DFT results

crystal	case	method	remark	result
the reaction CH3C(C)OH* → CH3C(C)O* + H* on Ru(0001)	-	harmonic transition-state theory on rev-vdW-DF2	this method missed its lab check on barriers	log10 of the forward rate constant in s⁻¹ (200 °C) 8.9; log10 of the forward rate constant in s⁻¹ (300 °C) 9.7; log10 of the forward rate constant in s⁻¹ (400 °C) 10.3; log10 of the backward rate constant in s⁻¹ (300 °C, per site at unit coverages) 7.1
reaction MoCp(CO)2(NO)* → MoCp(CO)(NO)* + CO* on Mo(110) precovered with 1.7 (Cp) per nm²	1.75 nm² cell	harmonic transition-state theory on RPBE//rev-vdW-DF2	an adsorbed state may be short-lived; it may split as it lands; may be too fast, as any rise to the separated fragments isn't counted	log10 of the forward rate constant in s⁻¹ (200 °C) 9.5; log10 of the forward rate constant in s⁻¹ (300 °C) 10.1; log10 of the forward rate constant in s⁻¹ (400 °C) 10.6